First-principles data

DFT (r2SCAN) gives hexagonal TiCo$_{6}$Si$_{4}$ (P$\bar{6}$m2) (under 4 GPa) a change in volume of -1.670 %.
hybrid DFT (HSE06) predicts that Cd4HgSe2Te3 (R3m) (at 4 GPa) has a change in volume of -7.379 %.
DFT (r2SCAN) gives Lu2BiO2 (I4/mmm) (at 8 GPa) a change in volume of -8.221 %.
DFT (r2SCAN) gives tetragonal Hf$_{2}$GaRbO$_{6}$ (P4/mmm) (under 7.5 GPa) a change in volume of -4.200 %.
DFT (r2SCAN) predicts that trigonal NbTaTiN$_{3}$ (P3m1) (under 9 GPa) has a change in volume of -2.644 %.
HSE06+D3 predicts that CO2 (P42/mnm) (at 4 GPa) has a change in volume of -21.77 %.
hybrid DFT (HSE06) predicts that trigonal Al$_{2}$LuLaO$_{6}$ (P$\bar{3}$m1) (under 5 GPa) has a change in volume of -2.688 %.
DFT (r2SCAN) gives tetragonal Cu$_{4}$Ni (P4$_{2}$/m) (under 12 GPa) a change in volume of -5.737 %.
DFT-PBEsol predicts that tetragonal Co$_{2}$CeBaO$_{6}$ (P4/mmm) (under 2 GPa) has a change in volume of -1.594 %.
hybrid DFT (HSE06) predicts that CuPS3 (P42/mnm) (at 3 GPa) has a change in volume of -10.17 %.
DFT-PBEsol gives trigonal InCu$_{2}$AuCo$_{2}$ (P3m1) (under 8 GPa) a change in volume of -4.318 %.
DFT (r2SCAN) predicts that Fe2TeS6 (P42/mnm) (at 5 GPa) has a change in volume of -9.972 %.